rhombohedral ordered In0.8Ga0.2Sb (space group R-3m, #166), under 2 GPa pressure | r²SCAN | volumetric strain -3.183 %